Calculated properties

Within transition-state theory on optB88-vdW//r²SCAN+rVV10 (no better than guessing on published processes), the initial uptake of (cyclopentadienyl)tris(dimethylamido)hafnium with no inhibitor on clean copper (111) versus OH-terminated amorphous Ta2O5 (4.7 OH/nm²) (under 10 Pa of precursor) (remark: r2SCAN+rVV10 missed its lab check on sticking probabilities; first steps on ideal surfaces, not a film's selectivity; one patch of a glass that a learned potential made; the slab has a lower form; this approach missed its lab check on selectivity; uptake on Cu(111) may be too high; uptake on Ta2O5 may be too high) is found to have a log10 of the uptake rate on Cu(111) over that on Ta2O5 (150 °C) of -0.1, a log10 of the uptake rate on Cu(111) over that on Ta2O5 (250 °C) of -0.8 and a log10 of the uptake rate on Cu(111) over that on Ta2O5 (350 °C) of -1.6.